Crystal, Space group, Case, Functional, Substitutional energy [eV]
Ta2FeB2, #127, "phosphorus replacing boron (P_{B}), sublattice concentration 1/12", HSE, 0.5
TiW2Mn, F-43m, "Cr substituting for Mn, 1 in 8", GGA-PBEsol, 0.3
NaCl-type indium phosphide, -, "arsenic replacing phosphorus (As_{P}), sublattice concentration 1/27", GAM, -0.2
CaAuAl2, #63, "zinc replacing aluminum (Zn_{Al}), sublattice concentration 1/16", r²SCAN, 0.3